DFT-r2SCAN run on NiCrS2 (space group P-3m1) finished: net magnetization = 0.5 μB/atom
r²SCAN+rVV10 run on Cd2Mn3Fe2S8 (space group Cm) finished: net magnetization = 0.3 μB/atom
DFT-r2SCAN run on Cr₃O₄(OH)₂ (space group No. 8) finished: net magnetization = 0.7 μB/atom
DFT-r2SCAN run on Rb2TiTaTe6 (space group P-3m1) finished: net magnetization = 0.0 μB/atom
r²SCAN+rVV10 run on BiMnO₂F₂ (space group No. 15) (remark: the magnetic order is undecided) finished: net magnetization = 0.0 μB/atom
DFT-r2SCAN run on HfRuPt₂ (space group No. 123) finished: net magnetization = 0.0 μB/atom
r²SCAN+rVV10 run on CsLiCd3Te4 (space group C222) finished: net magnetization = 0.0 μB/atom
r²SCANh run on Mg19Al6O28 (space group R-3m) finished: net magnetization = 0.0 μB/atom
DFT-r2SCAN run on CrVWO₆ (space group No. 102) finished: net magnetization = 0.0 μB/atom
DFT-HSE06 run on thortveitite-type scandium pyrogermanate finished: net magnetization = 0.0 μB/atom
DFT-r2SCAN run on double perovskite Ba₂ZnOsO₆ finished: net magnetization = 0.2 μB/atom
HSEsol run on CuPt-ordered InAlP2 (space group R3m) finished: net magnetization = 0.0 μB/atom
DFT-r2SCAN run on thorium monoxide (ThO) (space group No. 225) finished: net magnetization = 0.0 μB/atom
DFT-PBE run on cobalt diarsenide (CoAs₂) (space group No. 14) finished: net magnetization = 0.0 μB/atom
r²SCAN+rVV10 run on Cs₄SnCl₆ (space group No. 167) finished: net magnetization = 0.0 μB/atom
HSEsol run on SrY₂Se₄ (space group No. 12) finished: net magnetization = 0.0 μB/atom